According to DFT (PBEsol), ZrRuP [Pnma] has a formation energy of -1.2 eV/atom.
At the optB88-vdW level, LaScY₂O₆ [Cm] shows a formation energy of -3.8 eV/atom.
According to DFT (PBEsol), Ti₂MoWSi₈ [C222] has a formation energy of -0.6 eV/atom.
At the PET-OMat-S (machine-learned potential) level, Hf₄C₃N [R3̄m] shows a formation energy of -1.3 eV/atom.
At the DFT (PBE) level, Mn₂Al₅ [P4/mbm] shows a formation energy of -0.2 eV/atom.
According to SCAN, PdSeS [Pca2₁] (remark: doubtful: it includes the strain energy of another functional's geometry) has a formation energy of -0.3 eV/atom.
At the MACE-MPA-0 (machine-learned potential) level, LiAg₃O₂ [Ibam] shows a formation energy of -0.7 eV/atom.
According to MACE-MPA-0 (machine-learned potential), Co₂PdNi₂ [I4mm] has a formation energy of 0.0 eV/atom.
When LaC2 (I4/mmm) is measured, the formation enthalpy is -17 kcal/mol, or -0.246 eV/atom (298 K). According to DFT (PBE), tetragonal LaC₂ has a formation energy of -0.3 eV/atom.
At the rSCAN level, Ba₄Zr₂HfTiO₁₂ [I4mm] shows a formation energy of -3.5 eV/atom.
According to MACE-MPA-0 (machine-learned potential), SrCa₂Hg₃ [P3̄m1] has a formation energy of -0.5 eV/atom.
At the DFT (PBEsol) level, LiGd₃Ag₄ [Im3̄m] shows a formation energy of -0.2 eV/atom.
At the PBE+D3(BJ) level, Ga₅AlSb₆ [C222] (remark: doubtful: it includes the strain energy of another functional's geometry) shows a formation energy of -0.1 eV/atom.
At the PET-MAD-S 1.6 (machine-learned potential) level, SnSi₅ [I4̄m2] shows a formation energy of 0.1 eV/atom.
According to RPBE, TiMoC [P3m1] (remark: doubtful: it includes the strain energy of another functional's geometry) has a formation energy of -0.5 eV/atom.
At the rev-vdW-DF2 level, Ta2Se [P4/nmm] (remark: doubtful: it includes the strain energy of another functional's geometry) shows a formation energy of -0.4 eV/atom.
In experiments on BeBr2 (Ibam), the formation enthalpy is -356 kJ/mol (298 K). At the r2SCAN+D3(BJ) level, SiS2-type BeBr₂ shows a formation energy of -1.3 eV/atom.
According to DFT (r2SCAN), LaY₃Zr₄O₁₄ [R3̄m] has a formation energy of -3.8 eV/atom.
Measurements on MgTe (P63mc) find a formation enthalpy of -209.2 kJ/mol, or -1.084 eV/atom (wurtzite, 298 K). According to PET-MAD-S 1.6 (machine-learned potential), wurtzite MgTe [P6₃mc] has a formation energy of -1.1 eV/atom.
At the DFT (PBEsol) level, ReW₂MoO₁₂ [P4mm] shows a formation energy of -2.0 eV/atom.
At the SevenNet-0 (machine-learned potential) level, TiNbRu₂ [Fm3̄m] shows a formation energy of -0.5 eV/atom.
According to PET-OMAD-S (machine-learned potential), In₄Ga₂Al₂Sb₃As₅ [Pm] has a formation energy of -0.2 eV/atom.
At the PBE+D2 level, Nb₃MoO₆ [R3] (remark: doubtful: it includes the strain energy of another functional's geometry) shows a formation energy of -2.1 eV/atom.
At the DFT (PBEsol) level, CdI2-type HfS₂ (remark: doubtful: it includes the strain energy of another functional's geometry) shows a formation energy of -1.7 eV/atom.
At the vdW-DF2 level, KLi₄TaO₅ [P1̄] (remark: doubtful: it includes the strain energy of another functional's geometry) shows a formation energy of -2.6 eV/atom.
At the SevenNet-0 (machine-learned potential) level, Sc₂AlInSi₄O₁₄ [C2] shows a formation energy of -2.9 eV/atom.
According to DFT-LDA, Be₆MnFeCo₂Zn₆ [I4̄2m] has a formation energy of 0.0 eV/atom.
According to DFT (PBE), a two-dimensional crystal of MnBi₂Se₂Te₂ [R3̄m] (number of layers: 1) (remark: doubtful: it includes the strain energy of another functional's geometry) has a formation energy of -0.2 eV/atom.
According to SevenNet-l3i5 (machine-learned potential), GeSc2S4 [I-4m2] has a formation energy of -1.3 eV/atom.
According to MACE-MPA-0+D3(BJ) (machine-learned potential), Hg₂ZnS₂Se [P3m1] has a formation energy of -0.3 eV/atom.
According to DFT (r2SCAN), AlInGaPSb₂ [C222₁] has a formation energy of -0.3 eV/atom.
At the rev-vdW-DF2 level, TiVSi4 [Amm2] (remark: doubtful: it includes the strain energy of another functional's geometry) shows a formation energy of -0.4 eV/atom.